Computed values

formula & case & method & remark & stable charge across the gap of β-Ga2O3 [e] \\
\hline
Al on Ga's site with added H near the interface of amorphous Al2O3 on β-Ga2O3(-201) & depth 0.5 Å in β-Ga₂O₃ (from interface 1) & DFT-r2SCAN & one site in one model; shallow levels aren't counted & 1 \\